Calculated properties

monoclinic hafnium dioxide, Hf interstitial (Hf$_\text{i}$), net spin 0 μB at charge +2 and 1 μB at charge +1 by DFT-HSE06 (remark: a lower electronic state was found; such values missed their lab check) => emission width at 0 K (electron capture at charge +2) 0.44 eV
4H-carborundum in P6$_{3}$mc, Mo at an interstitial site (Mo$_\text{i}$), net spin 3 μB at charge +3 and 2 μB at charge +2 by DFT-r2SCAN (remark: the spin is unsure; such values missed their lab check) => emission width at 0 K (electron capture at charge +3) 0.35 eV
beta-trisilicon tetranitride in P6$_{3}$/m, Re incorporated on the Si sublattice (Re$_\text{Si}$), net spin 1 μB at charge +2 and 2 μB at charge +1 by DFT-r2SCAN (remark: such values missed their lab check) => emission width at 0 K (electron capture at charge +2) 0.49 eV
diamond cubic elemental silicon in Fd$\bar{3}$m, Ti at an interstitial site (Ti$_\text{i}$), net spin 2 μB at charge +2 and 3 μB at charge +1 by HISS (remark: this level is far from its measurements; such values missed their lab check) => emission width at 0 K (electron capture at charge +2) 0.10 eV, emission width at 0 K (hole capture at charge +1) 0.10 eV